With RS-DDH, we obtain for orthorhombic BiLi2K [Pmmn, orthorhombic] a computed E_gap of 0.9 eV.
Calculations on monoclinic In2Cu2STe3 [C2, monoclinic] with HSE06 hybrid DFT yield a computed E_gap of 1.0 eV.
With HSE06 hybrid DFT, we obtain for orthorhombic ordered Hf1.5Ti0.5Ge [Fmm2, orthorhombic] a computed E_gap of 0.0 eV.
With HSEsol, we obtain for TiSn3Se8 [P2/m] (+2.4% uniaxial strain along [100]) a computed E_gap of 0.0 eV.